Simulation summary

Formula; System; Functional; Remark; Result
OH-terminated amorphous SiO2 (4.1 OH nm⁻²); "reaction [C2H3O2]* + Ru(acac)2(CO)2 → [C2H3O2]Ru(acac)2(CO)* + CO (Ru(acac)2(CO)2 = bis(acetylacetonato)dicarbonylruthenium) at a full inhibitor layer of acetic acid (bound by AcOH + OH* → C2H3O2* + H2O; 3.4 per nm²), 1.45 nm² periodic slab model"; rev-vdW-DF2//r2SCAN+rVV10; "not checked against measurements; an unconfirmed saddle; crowded by its periodic images; one patch of a glass that a learned potential made; the slab has a lower form"; activation barrier from the adsorbed state 2.33 eV
H-terminated Si(100)-(2×1), one H per surface dimer atom; reaction Si-H* + AsH3 → Si-AsH2* + H2, 1.18 nm² periodic slab model; ωB97M-V//r2SCAN+rVV10; r2SCAN+rVV10 missed its lab check on barriers; "activation barrier from the adsorbed state 2.46 eV; energy of the transition state with respect to the separated reactants 2.19 eV"
otherwise H-covered Si(001)-2×1, with its top layer of Ge; reaction Cl* + H* → HCl(g) (recombinative desorption) at the two atoms of one dimer (Ge-Cl and Ge-H), 2.36 nm² cell; ωB97M-V//r2SCAN+rVV10 with a CCSD(T) cluster correction; "r2SCAN+rVV10 missed its lab check on barriers; no saddle was found"; forward reaction barrier, E_a,fwd 2.20 eV
OH-terminated amorphous HfO2 (6.7 OH nm⁻²); "reaction MoCl5 → MoCl4* + Cl* at a full inhibitor layer of aniline (bound by aniline + OH* → C6H6N* + H2O; 4.2 per nm²), 1.19 nm² periodic slab model"; HSE06-D3(BJ)//r2SCAN+rVV10; "not checked against measurements; an unconfirmed saddle; one patch of a glass that a learned potential made; the adsorbed precursor is ionized, so this holds only at about one per cell"; activation barrier from the adsorbed state 1.54 eV
OH-terminated amorphous Al2O3 (7.2 OH nm⁻²); "reaction C10H23OSi* + H* → C10H24OSi at a full inhibitor layer of (dimethylamino)dimethyl(octyl)silane (bound by SiMe2(nOct)(NMe2) + H* → SiC10H23* + C2H7N; 2.7 per nm²), 1.11 nm² periodic slab model"; r2SCAN+rVV10; "this method missed its lab check on layers' densities and losses; crowded by its periodic images; one patch of a glass that a learned potential made; the slab has a lower form"; activation energy (E_act) 0.39 eV
β-Si3N4(0001) without adsorbates; reaction HfCl4 → HfCl3* + Cl* (dissociative adsorption), 1.50 nm² simulation cell; ωB97M-V//r2SCAN+rVV10; "r2SCAN+rVV10 missed its lab check on barriers; a higher saddle may lie on the way; other bonds change too; the saddle covers only a later part of the step"; "forward barrier from the beginning of the reaction path 1.74 eV; E_TS − E(separated reactants) -3.78 eV; backward reaction barrier 2.26 eV"